1. ordered GaAs0.2Sb0.8 (Cm): r²SCAN electron effective mass 0.02 m_0
2. InMnGaF6 (P312): r²SCAN electron effective mass 0.51 m_0
3. Pb2SnSeTe2 (Imm2): r2SCAN+rVV10 (remark: doubtful) electron effective mass 0.14 m_0
4. Ba2LuO6V (Fm-3m): LDA electron effective mass 0.79 m_0